When Fe2(C2O4)(HPO4)2·2H2O (P-1) is calculated with r²SCAN+U+rVV10, the D_calc is 2.70 g/cm^3 and the decomposition energy (negative if stable) is 31 meV atom⁻¹.
When monoclinic Ni4V6O15 (C2/c, no. 15) is calculated with r2SCAN, the cell volume per atom is 9.7 A^3/atom.
When antifluorite sodium telluride is calculated with r²SCAN+rVV10, the shear modulus μ is 12 GPa and the Young's modulus is 31 GPa.
We ran derived from AFQMC on cohesion (with the RPA's size correction) on monoclinic SrSn3S4 (Pm, no. 6) and found that its correlation contribution to E_coh is 1.82 eV per atom.
We ran HSE06 on Cd3(BO3)2 (Pnnm) and found that its computed minimum direct energy gap is 3.23 eV and its computed electronic band gap Eg with SOC included is 3.23 eV.
When the (011) surface of Rh4SiAs3 (Pm) is calculated with r2SCAN, the surface energy σ is 1.08 J/m^2.
When MnGa2 (P4/mmm) is calculated with r2SCAN, the D_calc is 6.60 g/cm^3, the decomposition energy (negative if stable) is 19 meV atom⁻¹, the atomization energy per atom is 3.13 eV per atom and the electronic density of states at the Fermi level N(EF) is 0.50 per eV per atom.
When TeSe2 (C2) is calculated with HSE06, the computed minimum direct energy gap is 1.25 eV.
When orthorhombic Ni3Ir13 (Amm2, no. 38) is calculated with r2SCAN, the bulk modulus is 334 GPa.
When orthorhombic K2Cu(CO3)2 (Fdd2, no. 43) is calculated with HSE06, the computed band gap is 3.92 eV.
When Ta2NbC2 (C2/c) is calculated with r2SCAN, the cell volume per atom is 13.0 A^3/atom.
We ran r2SCAN on cubic LiCaBi (F-43m, no. 216) and found that its D_calc is 4.52 g/cm^3, its decomposition energy (negative if stable) is 104 meV atom⁻¹ and its atomization energy per atom is 2.84 eV per atom.
When tetragonal Zr4Ir (I4/m, no. 87) is calculated with r2SCAN, the computed band gap is 0.00 eV.
We ran r2SCAN on orthorhombic MnOs (Pmma, no. 51) and found that its D_calc is 15.15 g/cm^3, its decomposition energy (negative if stable) is 48 meV atom⁻¹, its atomization energy per atom is 5.73 eV per atom and its electronic density of states at the Fermi level N(EF) is 0.66 per eV per atom.
When ZrFe4Al (F-43m) is calculated with r2SCAN, the net spin moment is 1.25 μ_B/atom.
When chalcopyrite magnesium germanium arsenide is calculated with r2SCAN, the first-stage gravimetric arsenic release capacity is 10.1 %.
When trigonal BaAl2C2 (P-3m1, no. 164) is calculated with r2SCAN, the shear modulus μ is 91 GPa and the Young's modulus is 214 GPa.
When orthorhombic lithium magnesium nitride is calculated with r²SCAN+rVV10, the net spin moment is 0.00 μ_B/atom.
When orthorhombic BaZn2As2 is calculated with r²SCAN+rVV10, the formation energy is -0.85 eV per atom.
We ran r2SCAN on rhombohedral Li5Ti3S8 (R-3m, no. 166) and found that its bulk modulus is 61 GPa.
We ran r²SCANh on monoclinic CaCrF5 (C2/c, no. 15) and found that its net spin moment is 0.00 μ_B/atom.
When a (210)-oriented surface of orthorhombic Sc2FeRu2Rh3B2 (Pbam, no. 55) is calculated with r2SCAN, the surface energy σ is 2.44 J/m^2.
We ran r2SCAN on orthorhombic Ti2NbAl and found that its bulk modulus is 134 GPa.
We ran a photovoltaic cell's simulation (drift-diffusion, with HSE06's gap and AMSET on r²SCAN's bands) on rhombohedral LiPbCl3 (R3c, no. 161) and found that its PV cell efficiency (lamp illumination) is 0 %.